{"formula": "amorphous silicon oxycarbide with 9% C and no H (modelled as Si42C10O64)", "case": "reaction Si-O + H2 → Si-H + H-O of one molecule with one Si-O bond, at one 1.68 Å bond picked for a low product, with the attacked Si bonded to 3 O and 1 C, and the leaving O to 2 Si at an angle of 125° to the bond", "xc": "r²SCAN on r²SCAN+rVV10 geometries", "remark": "not checked against measurements; the glass is a bond-switching model", "E(pre-reaction complex) − E(empty glass) − E(free molecule) [eV]": -0.04}
{"formula": "Pca2_1 ZrO2 (100) slab in vacuum (6 cation layers)", "case": "polar axis c, 1×2 cell, bare, doped with 1 Sr for Zr and 1 O vacancy per 51 Å² cell, dopants in the middle layers", "xc": "r²SCAN+rVV10", "remark": "not checked against measurements; the doped film is only metastable", "average effective coordination number (ECN) of strontium atoms": 6.2, "average bond length around strontium [Å]": 2.409, "average Bader charge on the strontium atoms [e]": 1.59, "shortest Sr–vacancy distance d(Sr–V_O) [Å]": 1.89, "average bond vector change in regions remote from the dopants [Å]": 0.12}
{"formula": "CHCHC(O)CHC adsorbed on Ru(0001)", "xc": "rev-vdW-DF2", "smallest bond length between C of the adsorbate and Ru of the surface [Å]": 2.01, "smallest bond length between O of the adsorbate and Ru of the surface [Å]": 2.16, "smallest bond length between H of the adsorbate and Ru of the surface [Å]": 2.00, "maximum C–C bond distance in the adsorbate [Å]": 1.47, "maximum C–H bond distance in the adsorbate [Å]": 1.16, "C-O bond length of the adsorbed species [Å]": 1.31}
{"formula": "O impurity at the Ru(0001)/Ti(0001) CSL interface", "case": "areal solute density 1/1.01 nm⁻², commensurate 16:13 surface cells, θ = 13.9°, ε(Ti) = 2.2%, 2.2%", "xc": "DFT-PBEsol", "remark": "the same calculation in r2SCAN missed its lab check; an idealized interface, with no sites tried inside the Ti; a lower structure may exist; the conductor would break within itself first", "Rice-Wang change in work of separation per solute atom, solute on the Ru fracture surface (negative if embrittling) [eV]": 1.51}
{"formula": "gaseous Al(NMe2)3", "xc": "PBE0-D3(BJ)", "electric dipole moment [D]": 0.00, "HOMO level [eV]": -5.92, "calculated frontier orbital energy gap [eV]": 5.60, "vibrational zero-point energy [kJ mol⁻¹]": 648.9, "standard molar entropy at 298 K [J/(mol K)]": 486, "strongest infrared absorption peak, harmonic wavenumber [cm⁻¹]": 2967}
{"formula": "polar orthorhombic (Pca21) ZrO2 with Sn on 3.12% of the cation sites and uncompensated vacancies on 1.56% of the O sites", "case": "stress-free, one quasi-random Zr31SnO63 cell", "xc": "hybrid DFT (HSE06)", "remark": "not checked against measurements", "a [Å]": 5.280, "b lattice parameter [Å]": 5.051, "unit-cell parameter c [Å]": 5.093}
{"formula": "elementary step AlH2(N(CH3)3)* → AlH(N(CH3)3)* + H* over the Al/Rh-terminated RhAl(110) slab", "xc": "harmonic transition-state theory on optB88-vdW//rev-vdW-DF2", "remark": "the same calculation in rev-vdW-DF2 missed its lab check on barriers", "log10 kf(200 °C) in s⁻¹": 12.5, "log10 kf(300 °C) in s⁻¹": 12.6, "log10 kf(400 °C) in s⁻¹": 12.7, "log10 of the reverse rate constant in s⁻¹ at 300 °C, per site at unit coverages": 12.3}
{"formula": "short-circuited Pt(001)/PbTiO3(001)/Pt(001) capacitor with a tetragonal P4mm film", "case": "25 cation planes thick, ending in TiO2, fcc Pt strained to fit the film, abrupt single-domain model, planes counted from the interface that the polarization points away from", "xc": "r²SCAN+rVV10", "remark": "not checked against measurements", "local density of states at the Fermi energy in cation plane 1 [per eV per cation]": 0.051, "local density of states at the Fermi energy in cation plane 2 [per eV per cation]": 0.0040, "local density of states at the Fermi energy in cation plane 3 [per eV per cation]": 0.0015, "local density of states at the Fermi energy in cation plane 4 [per eV per cation]": 7e-05, "local density of states at the Fermi energy in cation plane 5 [per eV per cation]": 3.1e-05, "local density of states at the Fermi energy in cation plane 6 [per eV per cation]": 2.8e-06}
{"formula": "wurtzite GaN with Li on 12.5% of the cation sites and Ti on 25% of the cation sites", "case": "stress-free, one quasi-random Ga30Ti12Li6N48 cell", "xc": "DFT-PBEsol", "remark": "not checked against measurements", "open-circuit longitudinal sound velocity along the c axis [km/s]": 6.72}
{"formula": "amorphous Al2O3 with 7.2 F/nm²", "case": "reaction Al(NMe2)* + 2 F* → Al vacancy + AlF2(NMe2)(g) at a top Al atom (originally bonded to 2 O and 2 F), lateral cell area of 1.11 nm²", "xc": "ωB97M-V//r²SCAN+rVV10", "remark": "not checked against measurements; one patch of a glass that a learned potential made; the surface is metastable, as it has a lower form", "desorption energy of the volatile etch product [eV]": 3.10}
{"formula": "hexagonal GaN", "case": "O(N)–V(Ga) complex, lowest-energy structure taken separately for each charge", "xc": "hybrid DFT (HSE06)", "remark": "not checked against measurements", "change in defect formation energy at -1.5% volumetric strain under hydrostatic deformation, charge state -1, Fermi level at the VBM [meV]": 34, "change in defect formation energy at +1.5% volumetric strain under hydrostatic deformation, charge state -1, Fermi level at the VBM [meV]": -50, "strain-induced shift in formation energy under -2% in-plane biaxial strain on (001), q = -1, EF = E_VBM [meV]": -44, "strain-induced shift in formation energy under +2% in-plane biaxial strain on (001), q = -1, EF = E_VBM [meV]": -248, "change in defect formation energy at -1% strain under uniaxial stress along [100] for charge state -1, most favorable orientation, Fermi level at the VBM [meV]": -62, "change in defect formation energy at +1% strain under uniaxial stress along [100] for charge state -1, most favorable orientation, Fermi level at the VBM [meV]": -65}
{"formula": "dissociation of adsorbed CH3C into CH2C* and H* on Si-terminated C54 TiSi2(111)", "xc": "r²SCAN+rVV10//rev-vdW-DF2", "remark": "the same calculation in rev-vdW-DF2 missed its lab check", "reaction barrier measured from the adsorbed reactant [eV]": 0.68}